Computed values

The Mo_Si defect in CuSiO₃ (copper(II) metasilicate) in Pmma, no. 51 (1 of 8 replaced) was studied in r²SCAN+rVV10 (remark: not the ground state), where its lattice constant a equals 8.254 Å, its lattice constant b equals 2.875 Å, its lattice constant c equals 4.771 Å, its mean distance from the doped site to its 4 nearest neighbours equals 1.866 Å and its change in volume per atom equals 1.071 %.
Within r2SCAN, Cd₄Hg₃S₆Se in R3m, no. 160 is found to have a lattice constant a of 4.197 Å and a lattice constant c of 71.94 Å.
Experiment gives AlP (F-43m) a = 5.451 Å (sphalerite, 298 K) and a density of 2.38 g/cm³ (zincblende). Within PBEsol, B3 aluminum monophosphide is found to have a lattice constant a of 5.471 Å, a density of 2.351 g/cm³, a mean distance to the nearest neighbour of 2.369 Å and a mean distance from P to its 4 nearest neighbours of 2.369 Å.
The Y_Sn defect in cubic barium metastannate in Pm-3m, no. 221 (1 of 8 replaced) was studied in r2SCAN, where its lattice constant a equals 4.170 Å, its mean distance from the doped site to its 6 nearest neighbours equals 2.190 Å and its change in volume per atom equals 2.842 %.